Simulation summary

bixbyite yttrium oxide, Fe on the Y site, Y site, CN = 6 (O), d$_{avg}$ = 2.28 Å, M = 3 μB (q = +2), 4 μB (q = +1)
functional: HSE06
(2+/+) charge transition level above the VBM: 0.59 eV
(2+/+) charge transition level below the CBM: 5.07 eV

rutile magnesium fluoride, Pt in an interstitial position
functional: G0W0 from r2SCAN + r2SCAN relaxation energies
remark: a lower state may be missing; spin-orbit coupling matters here, and is left out; less sure for a partly filled d or f shell; the host's gap may be too narrow; a doubtful quasiparticle; not converged with the cell's size; not checked against measurements
(0/2-) charge transition level above the VBM: 9.34 eV